Calculated properties

amorphous InGaZnO4, In atom (bonded to 6 O; 2.76 Å from the defect) at an O vacancy (charge 0; the missing O was bonded to 3 In and 1 Ga; nearest metals In at 1.5 Å, In at 2.1 Å, Ga at 2.5 Å, In at 2.8 Å and Ga at 3.5 Å) by LAK on r2SCAN geometries (remark: such values missed their lab check, which had only other elements; a learned potential made the glass) -> ¹¹⁵In quadrupolar coupling constant C_Q 235 MHz
gas-phase oxidative addition Ir(C2H4)Cp + CH3OH → IrH(C2H4)(CH3O)Cp by ωB97X-D3(BJ) -> oxygen–hydrogen distance across the broken bond in the product 2.38 Å, MBO(O···H) for the cleaved bond in the product 0.00, length of the newly formed Ir–O bond in the product 2.02 Å, Ir-O Mayer BO (bond formed, product) 0.69, length of the newly formed Ir–H bond in the product 1.57 Å, Ir-H Mayer BO (bond formed, product) 0.85
chlorinated monoclinic HfO₂(1̄11) (2.3 terminal + 6.9 bridging Cl nm⁻²), etch step *HfCl2 + *O + HF(g) + HF(g) → *HfCl2-F + *O-H + HF(g) (HF splitting its H-F bond over HfCl2 and O, with a second HF as the proton's relay), at a site where one Hf atom starts bonded to O at 1.98, O at 2.03, O at 2.06, O at 2.17, O at 2.31, Cl at 2.42, Cl at 2.73 Å, 1.31 nm² cell by transition-state theory on r2SCAN+rVV10 (remark: not checked against measurements; a higher saddle may lie on the way; includes the strain of a crowded layer) -> log10 of the rate constant (s⁻¹) from the adsorbed state at 25 °C -8.9, log10 of the rate constant (s⁻¹) from the adsorbed state at 250 °C -0.7, log10 of the rate constant (s⁻¹) from the adsorbed state at 600 °C 3.6
amorphous In-Ga-Zn-O (In:Ga:Zn = 5:1:6), O atom (bonded to 1 Ga and 3 Zn; 3.57 Å from the defect) at an O vacancy holding one H (charge -1; as H on metal; the missing O was bonded to 1 In and 3 Zn; nearest metals Zn at 1.6 Å, Zn at 1.8 Å, In at 2.0 Å, Zn at 2.2 Å and Zn at 3.1 Å) by DFT (r2SCAN) (remark: such values missed their lab check; a learned potential made the glass; it may ionize in a larger cell; metals trap two of the electrons, and in HSE06 such forms are almost never as stable as charge +1) -> NQCC C_Q for ¹⁷O -3.90 MHz, asymmetry parameter of the nuclear quadrupole interaction 0.16
TiO₂/HfO₂ superlattice (rutile phase, (001) stacking), space group C2/m, 5 cation layers alternating with 1, stress-free, rutile prototype axes with b ≥ a by DFT-PBEsol (remark: the same calculation in PBEsol on the r2SCAN+rVV10 structure missed its lab check; the rutile cell can't hold a distortion that may lower it) -> a-axis high-frequency permittivity ε∞ 6.60, ion-clamped dielectric constant along b 6.60, optical permittivity ε∞ along c 7.83
bare Co(0001) surface, Cl atom (bonded to 3 Co of the surface) of the adsorbed product of the step MoOCl4 → MoOCl3* + Cl*, at a coverage of 1.19/nm² by r2SCAN+rVV10 (remark: the product may have lower forms) -> shortest Cl–Co_surf bond distance 2.32 Å, distance from Cl to the farthest surface Co atom bonded to it 2.37 Å, height above the topmost non-hydrogen atom of the adsorbate-free surface 1.9 Å
β-Si₃N₄ (0001) facet functionalized with NH₂ at 6.0/nm² and NH at 6.0/nm², Br atom (bonded to Ti; accepting 2 H bonds from N; one of 4 alike) of intact adsorbed TiBr4, at a coverage of 0.67/nm² by r2SCAN on r2SCAN+rVV10 geometries -> Bader atomic charge q(Br) in the electronic ground state -0.53 e, highest minus lowest initial-state Br 3d5/2 core-level shift (CLS) among like atoms 0.42 eV
Si(OSiH₃)₂(CH₃)–OSiH₃ + HF₂⁻(aq) (Si–O cleavage, low-k SiCOH cluster model), associative pathway, 3 additional explicit waters, etchant concentration 1 mol/L by r2SCAN-D4/SMD//B3LYP-D4 (remark: this method missed its lab check) -> ΔG(separated reactants → reactant complex) at 25 °C 28.5 kJ/mol, Gibbs free energy of the first transition state (Si-F bond formation) relative to the separated reactants at 25 °C 58.2 kJ/mol, G(adduct intermediate) − G(separated reactants) at 25 °C 50.8 kJ/mol, Gibbs free energy of TS2 (Si–O bond cleavage with H transfer) relative to the separated reactants at 25 °C 61.3 kJ/mol, ΔG of the product complex vs. separated reactants (25 °C) 30.6 kJ/mol
bare Ru(0001), reaction [C5H7O2]* + Ru(chd)(CO)3 → [C5H7O2]Ru(chd)(CO)2* + CO (Ru(chd)(CO)3 = tricarbonyl(1,3-cyclohexadiene)ruthenium) at a full inhibitor layer of acetylacetone (enol) (bound by Hacac → C5H7O2* + ½ H2; 2.5 per nm²), 1.57 nm² cell by optB88-vdW//r2SCAN+rVV10 (remark: not checked against measurements) -> reaction energy to the adsorbed products, relative to the separated reactants 0.40 eV, ΔE, separated reactants → separated products 0.66 eV
Si3Ge (P-4m2) with B on 6.25% of the Ge sites (7.5×10²⁰ cm⁻³), ordered alloy, periodic array of neutral dopants, at the undoped r2SCAN lattice, no spin-orbit coupling by TASK on r2SCAN geometries (remark: not checked against measurements) -> Fermi level position below the valence band maximum of the undoped host at the same hole concentration with a jellium background 0.317 eV
interstitial H near the interface of HfO2 on Si(001), 0.3 Å into the Si from interface 1, the upper (001) face of Si against HfO2, bonded to 1 O at charge +1, bonded to 2 Hf at charge -1 by hybrid DFT (HSE06) (remark: one site in one model; shallow levels aren't counted; its depth differs with its charge) -> single stable charge state over the full range of EF in the Si gap 1 e
clean (001) face of TiSi₂ in the C54 structure, surface Ti atom (bonded to H and 8 Si, and to C and Ru of the adsorbate; level with the adsorbate-free surface's top heavy atom; one of 2 alike) beside intact adsorbed RuCp2, at a coverage of 0.64/nm² by RPBE ΔSCF on r2SCAN+rVV10 geometries (remark: its lab check passed, but had no case like this; the thin slab distorts; the surface is metastable, as it has a lower form; partly dissociated, with a bond stretched by over 18%; its calibration, in a metal, may not carry over) -> Ti 2p3/2 BE (vs. EF, one-point calibration to experiment) 453.88 eV
aqueous half-reaction [SbOCl2(OH)3]²⁻ + 2 H⁺ + 2 e⁻ ⇌ [SbCl2(OH)3]²⁻ + H2O by PBE0-D3(BJ)/SMD//B3LYP-D4 with no outer waters (remark: the same calculation in ωB97M-V/SMD missed its lab check; the method's mean absolute error on like measurements is 0.38 V) -> E°_red (vs. SHE) 0.95 V
gas-phase elimination of an atomic bromine anion from NbBr₃⁻ to leave NbBr₂ by ωB97M-V//ωB97X-D3(BJ) (remark: not checked against measurements) -> ΔE of dissociation at 0 K 2.75 eV
the reaction CH2NH* → CH2N* + H* on Ru/Si-terminated CsCl-type RuSi(110) by harmonic transition-state theory on RPBE//rev-vdW-DF2 -> log10(kf/s⁻¹) at 200 °C 4.4, log10(kf/s⁻¹) at 300 °C 5.9, log10(kf/s⁻¹) at 400 °C 7.1, common logarithm of the rate constant of the back reaction in s⁻¹ per site, at 300 °C and unit coverages 2.6, log10 of the reactive uptake coefficient per gas-surface collision at T = 300 °C -9.3
isolated neutral Y–Pt atom pair, head-on impact, CM-frame energies, lowest electronic state obtained by scalar-relativistic MP2 (remark: not checked against measurements; lacks spin-orbit coupling, which matters here) -> distance of closest approach at 1 eV 1.722 Å, distance of closest approach at 3 eV 1.679 Å, distance of closest approach at 10 eV 1.572 Å, distance of closest approach at 30 eV 1.407 Å, distance of closest approach at 100 eV 1.176 Å